Simulation summary

Q: What does rVV10 give for a sheet of GaS2 (P-1) (3 layers)?
A: The E_vac − E_VBM is 5.31 eV.

Task: estimate the DFT (r2SCAN) result for the Lu2S2Te(010) surface (Immm) (5.2 Å thick layer).
Answer: E_vac − E_VBM 5.93 eV

Q: What does DFT-PBEsol give for the (010) surface of Na4LiI5 (Immm) (12.7 Å film)?
A: The E_vac − E_VBM is 5.94 eV.

Q: What does OFR2 give for the BiAuO2(110) surface (P21/m) (9.2 Å thick layer)?
A: The E_vac − E_VBM is 5.64 eV.

Task: estimate the DFT-PBEsol result for the (110) surface of Ti2RuNiSb2 (I-42d) (4.2 Å film).
Answer: E_vac − E_VBM 4.16 eV

Task: estimate the DFT (r2SCAN) result for the Pd2Te2SeS(100) surface (P21) (6.1 Å thick layer).
Answer: E_vac − E_VBM 5.10 eV

Q: What does DFT-PBEsol give for the (100) surface of Ca4PbTe5 (I4/mmm) (4.5 Å film)?
A: The E_vac − E_VBM is 4.90 eV.

Task: estimate the hybrid DFT (HSE06) result for the Sn2HfGeO8(001) surface (Immm) (10.0 Å thick layer).
Answer: E_vac − E_VBM 8.08 eV

Task: estimate the HSE12s result for the (010) surface of Al5P4Sb (Cm) (7.9 Å film).
Answer: E_vac − E_VBM 6.00 eV

Q: What does hybrid DFT (HSE06) give for the Ge5Si4C(11-20) surface (R3m) (7.6 Å thick layer)?
A: The E_vac − E_VBM is 4.88 eV.

Task: estimate the DFT-PBEsol result for the CsHO(010) surface (Pnma) (8.6 Å thick layer).
Answer: E_vac − E_VBM 3.26 eV

Q: What does rVV10 give for a sheet of Ti2PdS6 (P-1) (1 layer)?
A: The E_vac − E_VBM is 5.71 eV.

Q: What does HISS give for the (001) surface of MgZnSi2O6 (C2/c) (9.9 Å film)?
A: The E_vac − E_VBM is 8.32 eV.

Task: estimate the HSE12 result for an isolated sheet of TiS2.
Answer: E_vac − E_VBM 6.22 eV

Task: estimate the hybrid DFT (HSE06) result for the (010) surface of CuInSTe (Cc) (12.4 Å film).
Answer: E_vac − E_VBM 5.52 eV

Q: What does DFT (r2SCAN) give for the CuRb2Cs3Sb2(10-10) surface (R-3m) (9.0 Å thick layer)?
A: The E_vac − E_VBM is 1.73 eV.

Task: estimate the r2SCAN+rVV10 result for a sheet of InGaSeTe (P63mc) (3 layers) (remark: doubtful).
Answer: E_vac − E_VBM 5.89 eV

Q: What does r2SCAN+rVV10 give for the wurtzite-derived TiZnN2(010) surface (16.2 Å thick layer)?
A: The E_vac − E_VBM is 4.65 eV.

Task: estimate the HLE16 result for the η-UO3(100) surface (10.4 Å thick layer).
Answer: E_vac − E_VBM 8.97 eV

Task: estimate the DFT (r2SCAN) result for the Sr2Sb2Te(100) surface (I4/mmm) (4.3 Å thick layer).
Answer: E_vac − E_VBM 3.85 eV

Q: What does vdW-DF3-opt1 give for the RhKRb2F6(110) surface (Fm-3m) (12.6 Å thick layer)?
A: The E_vac − E_VBM is 4.47 eV.

Task: estimate the DFT-PBEsol result for the Ag2ThBa2Se5(100) surface (C2/m) (6.3 Å thick layer).
Answer: E_vac − E_VBM 3.74 eV

Q: What does vdW-DF-C09 give for the MnCO3(010) surface (P2/c) (14.3 Å thick layer) (remark: not the ground state)?
A: The E_vac − E_VBM is 5.14 eV.

Q: What does hybrid DFT (HSE06) give for the NbNaK2O4(100) surface (I-4) (5.7 Å thick layer)?
A: The E_vac − E_VBM is 5.68 eV.